Simulation summary

We ran ωB97M-V/SMD//B3LYP-D4 with no outer waters on aqueous [As(HPO4)(OH)4]⁻ (trigonal bipyramidal, singlet, ligand bound by 1 phosphoryl O, protonated at phosphoryl O; ligand, in any protonation state: phosphate) and found that its Wiberg bond order from As to the ligand's phosphoryl O is 0.54, its lowest Wiberg bond order from As to hydroxide is 0.67 and its highest Wiberg bond order from As to hydroxide is 0.82.